First-principles data

| Crystal | Space group | System | Theory | Remark | Result |
|---|---|---|---|---|---|
| Nb$_2$V$_3$Fe | R$\bar{3}$m, no. 166 | +3% biaxial strain in the (0001) plane, other dimensions held | SCAN | - | theoretical bandgap 0.00 eV |
| VRh$_2$Ni | P4/mmm, no. 123 | - | DFT-r2SCAN | - | average volume per atom 12.6 A^3/atom |
| LaScIn4 | P6/mmm | - | SOGGA11 | - | heat of formation -0.46 eV/atom |
| Mg$_2$Sc$_2$Ni | I4/mmm, no. 139 | +1% biaxial strain in the (001) plane | DFT-PBEsol | without LO-TO splitting | highest phonon wavenumber at q = 0 (without LO–TO splitting) 276 1/cm |
| La$_2$CoIrGe$_2$ | P$\bar{4}$m2, no. 115 | - | PET-OMat-S (machine-learned potential) | - | highest Γ-point phonon frequency of the simulation cell 239.7 1/cm; ΔE$_{mix}$ vs. P4/nmm LaCoGe and P4/nmm LaIrGe 19.66 meV/atom |
| NaInI$_4$ | I$\bar{4}$, no. 82 | - | DFT-r2SCAN | - | harmonic mean of the directional hole effective masses 1.327 m0 |
| TaNb$_5$N$_3$ | Cm, no. 8 | - | PET-OMat-S (machine-learned potential) | - | bulk elastic modulus 245 GPa |
| Mo2WAl | P4/mmm | - | DFT (LDA) | without LO-TO splitting | highest phonon wavenumber at q = 0 (without LO–TO splitting) 336 1/cm |
| NbWS$_3$Se | P3m1, no. 156 | - | rVV10+SOC | - | theoretical bandgap 0.00 eV |
| Eu$_2$CuZn | R3m, no. 160 | - | r²SCAN+D3(BJ) | - | heat of formation -0.16 eV/atom |
| BSi$_2$As | I$\bar{4}$2d, no. 122 | - | DFT-r2SCAN | - | polycrystalline shear modulus in the Voigt-Reuss-Hill approximation 95.89 GPa; E$_{VRH}$ 224.7 GPa; C11 214.0 GPa; C12 63.89 GPa; C13 65.35 GPa |
| Zr$_2$ZnGa$_3$ | R$\bar{3}$m, no. 166 | - | r²SCAN+SOC | - | average volume per atom 16.8 A^3/atom |